Simulation summary

| crystal | case | method | remark | transition level above valence band of amorphous In2O3 (-1/-2) [eV] |
|---|---|---|---|---|
| extra O atom at an interstitial site near the amorphous HfO2/amorphous In2O3 interface | 6.8 Å from interface 1 in a-In2O3, coordinated by 1 In and 2 O in the +2 charge state and by 4 In in the -2 charge state | HISS | one site in one model; a metastable level in HSE06; includes a wider rearrangement of the stack; the defect moves or rebonds away from this site; not converged with the cell's size; its depth differs with its charge; the same calculation in HSE06 missed its lab check | 1.82 |